{"compound": "CsInCl4", "space_group": "P42/nmc, tetragonal", "system": "P = 8 GPa", "method": "PBE", "theoretical band gap [eV]": 3.47}
{"compound": "ZrTiMn", "space_group": "Imma, orthorhombic", "method": "SevenNet-0 (machine-learned potential)", "remark": "doubtful: it relaxed to a cell whose proportions differ from the given one's by over 8%", "lowest optical phonon at the zone centre (negative if imaginary) [cm⁻¹]": -57.69}
{"compound": "RuCu2", "space_group": "Fm-3m, cubic", "method": "r2SCAN", "remark": "doubtful", "density of states within about 0.2 eV of the Fermi level [states/eV per atom]": 0.450, "spin polarisation near the Fermi level [%]": -47.93}
{"compound": "PtPdNi2", "space_group": "P4mm, tetragonal", "method": "PBE", "volume [Å³ per atom]": 13.3}
{"compound": "ordered SnS1.5Te0.5", "space_group": "R-3m, rhombohedral", "system": "uniaxially strained by -1% along [11-20]", "method": "PET-OMAD-S (machine-learned potential)", "energy relative to the unstrained cell [meV/atom]": 0.438, "uniaxial stress, positive in tension [GPa]": -0.548}
{"compound": "ordered Ca0.5Sr0.5SnO3", "space_group": "Fm-3m, cubic", "method": "MACE-MPA-0 (machine-learned potential)", "lowest optical phonon at the zone centre (negative if imaginary) [cm⁻¹]": -215.0}
{"compound": "Ga4PAs2Sb", "space_group": "I-42m", "method": "PET-OMAD-S (machine-learned potential)", "volume [Å³ per atom]": 23.3}
{"compound": "GeSi5", "space_group": "P3m1", "method": "revTPSS", "volume [Å³ per atom]": 20.6}
{"compound": "ZnCdSnO3", "space_group": "P4mm, tetragonal", "method": "r2SCAN", "theoretical band gap [eV]": 0.00}
{"compound": "Al2AgCuCl8", "space_group": "P-4, tetragonal", "method": "PBEsol", "remark": "doubtful", "hole mass (harmonic mean over directions) [m_e]": 5.887}
{"compound": "Na2GeO3", "space_group": "Cmc21, orthorhombic", "system": "-3% (001) biaxial strain", "method": "GLLB-SC", "mean electron mass [electron masses]": 0.55}
{"compound": "BVO4", "space_group": "Cmmm, orthorhombic", "method": "PBEsol", "density [g/cm³]": 4.272, "mean distance to the nearest neighbour [Å]": 1.728, "lattice constant a [Å]": 5.933, "lattice constant b [Å]": 6.489, "lattice constant c [Å]": 2.539, "mean distance from the B site to its 6 nearest neighbours [Å]": 1.745}
{"compound": "ordered Pt2Ge0.25Si0.75", "space_group": "Pm, monoclinic", "method": "RPBE", "remark": "doubtful: it includes the strain energy of another functional's geometry", "energy of formation [eV per atom]": -0.51}
{"compound": "ordered Ge0.9Si0.1", "space_group": "R3m, rhombohedral", "method": "Tersoff (force field)", "remark": "without LO-TO splitting", "top optical phonon [cm⁻¹]": 424}
{"compound": "ordered Sb0.5As1.5In", "space_group": "P-6m2, hexagonal", "method": "PBE+D3", "density of states within about 0.2 eV of the Fermi level [states/eV per atom]": 0.470}
{"compound": "ordered TaWGe1.5Si2.5", "space_group": "Pm, monoclinic", "method": "PET-OMAD-S (machine-learned potential)", "shear modulus (Hill average) [GPa]": 134.6, "Young's modulus (Hill average) [GPa]": 324.9, "Poisson's ratio (Hill average)": 0.207, "longitudinal speed of sound in a polycrystal [km/s]": 5.910, "transverse speed of sound in a polycrystal [km/s]": 3.591, "elastic Debye temperature [K]": 485.2}
{"compound": "AuIn2Sn2", "space_group": "I4/mmm", "system": "on the lattice of CuIn2Sn2", "method": "optB88-vdW", "density of states within about 0.2 eV of the Fermi level [states/eV per atom]": 0.421}
{"compound": "Bi4Mn3FeO12", "space_group": "R3, rhombohedral", "method": "PBE+U", "volume [Å³ per atom]": 12.9}
{"compound": "ordered TiTaSi1.5Ge0.5", "space_group": "Pmm2, orthorhombic", "method": "PBE", "lattice constant a [Å]": 3.596, "lattice constant b [Å]": 4.603, "lattice constant c [Å]": 7.542, "density [g/cm³]": 8.173, "mean distance to the nearest neighbour [Å]": 2.578, "shortest distance from Ge to its first shell of neighbours [Å]": 2.630}
{"compound": "LiCuAg6O4", "space_group": "C2", "system": "-1% biaxial strain in the (010) plane", "method": "MACE-MPA-0+D3(BJ) (machine-learned potential)", "remark": "doubtful", "volume [Å³ per atom]": 14.0}
{"compound": "Sc5AlN6", "space_group": "P-6m2, hexagonal", "method": "PET-OMAD-S (machine-learned potential)", "shear modulus (Hill average) [GPa]": 77.45, "Young's modulus (Hill average) [GPa]": 201.5, "Poisson's ratio (Hill average)": 0.301}
{"compound": "Na3LiZn2S4", "space_group": "Imm2", "method": "MACE-MPA-0 (machine-learned potential)", "shear modulus (Hill average) [GPa]": 12.92, "Young's modulus (Hill average) [GPa]": 33.78, "Poisson's ratio (Hill average)": 0.307, "longitudinal speed of sound in a polycrystal [km/s]": 4.199, "transverse speed of sound in a polycrystal [km/s]": 2.217, "elastic Debye temperature [K]": 266.8}
{"compound": "VCrO2F2", "space_group": "C2/c, monoclinic", "method": "r2SCAN", "largest spin moment on one atom [μB]": 2.950}
{"compound": "Ca2MgF6", "space_group": "P-3m1, trigonal", "method": "PBE", "remark": "doubtful", "hole mass (harmonic mean over directions) [m_e]": 4.088}